Computed values

Indium-site zinc (site 3 of 3) in ordered In0.75Ga0.25As in #115 (1/12 substitution) was studied in LDA, where its calculated gap between filled and empty levels equals 0.000 eV. Within TPSSh, a neutral vacant oxygen site (next to 1 Ta and 2 V) in O4TaV in #13 (supercell of 24 atoms) is found to have a calculated gap between filled and empty levels of 0.867 eV, a net spin moment of the cell of 8 μB and a largest spin moment on one atom of 1.852 μB. Titanium-site rhodium in D019 AlTi3 (1/18 substitution) was studied in rev-vdW-DF2, where its calculated gap between filled and empty levels equals 0.000 eV. A neutral vacant aluminum site in ordered Ga0.75Al0.25P in #2 (supercell of 32 atoms) was studied in PBEsol (remark: doubtful: the moment doesn't fit the electron count, so bands are partly filled on this k-mesh), where its calculated gap between filled and empty levels equals 0.000 eV.